r2SCAN+rVV10 predicts that the reaction O-AlMe(OiPr)* + H → O-AlMe* + iPrOH (ligand's removal by a hydrogen atom; following O-H* + AlMe2(OiPr) → O-AlMe(OiPr)* + CH4; the grafted Al is bonded to one O and one OH of the surface) on hydroxylated α-cristobalite SiO2(101) with 4.9 single silanols per nm² (1.63 nm² cell) has a R(H-O) in the transition-state geometry, new bond of 1.02 angstrom, a R(Al-O) in the transition-state geometry, bond broken of 2.22 angstrom and a lower bound on the imaginary frequency of the transition state of 88 1/cm.

r2SCAN+rVV10 gives the reaction C5HF6O2* + H2O → Hhfac + OH* at a full inhibitor layer of hexafluoroacetylacetone (enol) (bound by Hhfac → C5HO2F6* + ½ H2; 2.7 per nm²) on bare (111) face of copper (1.48 nm² cell) a H–O separation at the saddle point for the bond that forms of 1.13 angstrom, an O–H separation at the saddle point for the bond that breaks of 1.30 angstrom, a smallest of the 4 scissile oxygen–copper bond distances at the transition state of 2.02 angstrom, a longest oxygen–copper distance in the transition state among the 4 such bonds broken in the reaction of 2.83 angstrom, a lower bound on the imaginary frequency of the transition state of 506 1/cm and a zero-point energy correction to the transition-state energy relative to the separated reactants of -0.03 eV.

r2SCAN+rVV10 predicts that the reaction RuCp2 → C10H9Ru* + H* (by C-H scission; RuCp2 = bis(cyclopentadienyl)ruthenium) on Cu2O(100) with 5.6 bridging OH per nm² (a model of copper's native oxide) (1.43 nm² cell) has a H–O separation at the saddle point for the bond that forms of 1.30 angstrom, a C–Cu separation at the saddle point for the bond that forms of 2.01 angstrom, a C–H separation at the saddle point for the bond that breaks of 1.34 angstrom and a lower bound on the imaginary frequency of the transition state of 1156 1/cm.

r2SCAN+rVV10 predicts that the reaction H2 → H* + H* (dissociative adsorption) on InGaZnO4 (amorphous, bare surface) (1.16 nm² cell) (remark: one patch of a glass that a learned potential made) has a saddle-point distance R(H···O) of the bond formed in the reaction of 1.45 angstrom, a saddle-point distance R(H···Zn) of the bond formed in the reaction of 1.78 angstrom, a H-H distance at the transition state (a bond that the reaction breaks) of 0.90 Å and a lower bound on the imaginary frequency of the transition state of 522 1/cm.

r2SCAN+rVV10 predicts that the reaction OH* + aniline → NHPh* + H2O on β-Si3N4(0001) with 6.0 OH and 6.0 NH per nm² (1.50 nm² cell) (remark: the slab has a lower form) has a H–O separation at the saddle point for the bond that forms of 1.53 angstrom, a Si–N separation at the saddle point for the bond that forms of 2.00 angstrom, a N–H separation at the saddle point for the bond that breaks of 1.06 angstrom, a Si–O separation at the saddle point for the bond that breaks of 2.49 angstrom, a lower bound on the imaginary frequency of the transition state of 246 1/cm and a zero-point energy correction to the transition-state energy relative to the separated reactants of -0.01 eV.

r2SCAN+rVV10 predicts that the reaction EtOH → OEt* + H* (by O-H scission; EtOH = ethanol) on amorphous Ta2O5 with 4.7 OH per nm² (1.27 nm² cell) (remark: one patch of a glass that a learned potential made; the slab has a lower form) has a H–O separation at the saddle point for the bond that forms of 1.22 angstrom, an O–Ta separation at the saddle point for the bond that forms of 2.08 angstrom, an O–H separation at the saddle point for the bond that breaks of 1.20 angstrom and a lower bound on the imaginary frequency of the transition state of 1020 1/cm.

r2SCAN+rVV10 gives the reaction C4H12NOSi* + H2 → C4H13NOSi + H* at a full inhibitor layer of bis(dimethylamino)dimethylsilane (bound by SiMe2(NMe2)2 + H* → SiC4H12N* + C2H7N; 1.7 per nm²) on a-HfO2 with an OH site density of 6.7 sites/nm² (1.19 nm² cell) (remark: one patch of a glass that a learned potential made) a H–O separation at the saddle point for the bond that forms of 1.07 angstrom, a H–Hf separation at the saddle point for the bond that forms of 1.97 angstrom, a H-H distance at the transition state, for a bond that the reaction breaks of 1.21 angstrom, an O–Hf separation at the saddle point for the bond that breaks of 2.79 angstrom, a lower bound on the imaginary frequency of the transition state of 47 1/cm and a zero-point energy correction to the transition-state energy relative to the separated reactants of 0.18 eV.

r2SCAN+rVV10 predicts that the reaction Ru(tmm)(CO)3 → C7H5O3Ru* + H* (by C-H scission, and then H2O leaves to the gas, taking the surface's OH with it; Ru(tmm)(CO)3 = tricarbonyl(trimethylenemethane)ruthenium) on wurtzite-structure (B4) CoO(0001) with 5.7 bridging OH per nm², standing in for the native oxide of cobalt (1.40 nm² cell) has a H–O separation at the saddle point for the bond that forms of 1.23 angstrom, a C–Co separation at the saddle point for the bond that forms of 2.12 angstrom, a C–H separation at the saddle point for the bond that breaks of 1.42 angstrom and a lower bound on the imaginary frequency of the transition state of 1127 1/cm.

r2SCAN+rVV10 gives the reaction butanal → C4H7O* + H* (as an enolate) on hydroxylated m-ZrO2(-111) surface (4.5 bridging OH/nm²) (1.33 nm² cell) a H–O separation at the saddle point for the bond that forms of 1.30 angstrom, an O–Zr separation at the saddle point for the bond that forms of 2.19 angstrom, a C–H separation at the saddle point for the bond that breaks of 1.35 angstrom and a lower bound on the imaginary frequency of the transition state of 835 1/cm.

r2SCAN+rVV10 gives the reaction Ru(PhEt)(Et-chd·H)* + H2 → RuH(PhEt)(Et-chd·H)* + H* (with that H on an atom that held the fragment) on a-TiO2 substrate with 4.1 OH per nm² after the Ru(PhEt)(Et-chd) precursor has reacted with a surface O-H group to give bound O-Ru(PhEt)(Et-chd·H) (1.46 nm² cell) (remark: one patch of a glass that a learned potential made; the precursor's own reaction is doubtful) a H–O separation at the saddle point for the bond that forms of 1.99 angstrom, a Ru–H separation at the saddle point for the bond that forms of 2.38 angstrom, a H-H distance at the transition state, for a bond that the reaction breaks of 0.76 angstrom and a lower bound on the imaginary frequency of the transition state of 320 1/cm.

r2SCAN+rVV10 predicts that the reaction C2H6ClOSi* + H* → C2H7ClOSi at a full inhibitor layer of dichlorodimethylsilane (bound by SiMe2Cl2 + H* → SiC2H6Cl* + HCl; 3.6 per nm²) on a-Al2O3 with an OH site density of 7.2 sites/nm² (1.11 nm² cell) (remark: one patch of a glass that a learned potential made; the slab has a lower form) has a H–O separation at the saddle point for the bond that forms of 1.14 angstrom, an O–H separation at the saddle point for the bond that breaks of 1.30 angstrom, an O–Al separation at the saddle point for the bond that breaks of 2.01 angstrom, a lower bound on the imaginary frequency of the transition state of 569 1/cm and a ΔZPE‡ of -0.11 eV.

r2SCAN+rVV10 gives the reaction N-H* + butanal → N-(butanal·H)* on AlN(0001), with NH2 on three in four of the top Al atoms and NH3 on the rest (1.00 nm² cell) (remark: the polar slab has an unscreened field) a H–O separation at the saddle point for the bond that forms of 1.60 angstrom, a C–N separation at the saddle point for the bond that forms of 1.90 angstrom, a N–H separation at the saddle point for the bond that breaks of 1.05 angstrom, a lower bound on the imaginary frequency of the transition state of 162 1/cm and a zero-point energy correction to the transition-state energy relative to the separated reactants of 0.08 eV.

r2SCAN+rVV10 gives the reaction O-H* + RuO4 → O-RuO3(OH)* on 4H-SiC(0001) with 1 ML of OH (one atop each surface Si) (0.98 nm² cell) (remark: on the hexagonally stacked one of this polytype's two terraces) a H–O separation at the saddle point for the bond that forms of 1.19 angstrom, a Ru–O separation at the saddle point for the bond that forms of 2.22 angstrom, an O–H separation at the saddle point for the bond that breaks of 1.20 angstrom, a lower bound on the imaginary frequency of the transition state of 689 1/cm and a zero-point energy correction to the transition-state energy relative to the separated reactants of -0.13 eV.

r2SCAN+rVV10 predicts that the reaction C2H5O* + H2 → EtOH + H* at a full inhibitor layer of ethanol (bound by EtOH → C2H5O* + ½ H2; 6.7 per nm²) on bare (100) face of TiN (1.78 nm² cell) has a H–O separation at the saddle point for the bond that forms of 1.23 angstrom, a H-H distance at the transition state, for a bond that the reaction breaks of 1.01 angstrom and a lower bound on the imaginary frequency of the transition state of 836 1/cm.

r2SCAN+rVV10 gives the reaction O-H* + MoO2Br2 → O-MoOBr2(OH)* on OH-terminated a-WO3 (4.1 OH/nm²) as a model for tungsten native oxide (1.46 nm² cell) (remark: one patch of a glass that a learned potential made) a H–O separation at the saddle point for the bond that forms of 1.15 angstrom, a Mo–O separation at the saddle point for the bond that forms of 2.26 angstrom, an O–H separation at the saddle point for the bond that breaks of 1.24 angstrom and a lower bound on the imaginary frequency of the transition state of 463 1/cm.

r2SCAN+rVV10 gives the reaction C4H10O3P* + H2 → BuPO3H2 + H* at a full inhibitor layer of butylphosphonic acid (bound by BuPO3H2 → PC4H10O3* + ½ H2; 5.4 per nm²) on bare (110) face of tungsten (1.48 nm² cell) a H–O separation at the saddle point for the bond that forms of 1.05 angstrom, a H-H distance at the transition state, for a bond that the reaction breaks of 1.41 angstrom, an O-W interatomic distance at the TS geometry (shorter of two bonds broken in the reaction) of 2.17 angstrom, a longer of the two scissile O–W bond lengths in the TS geometry of 2.45 angstrom, a lower bound on the imaginary frequency of the transition state of 180 1/cm and a zero-point energy correction to the transition-state energy relative to the separated reactants of 0.11 eV.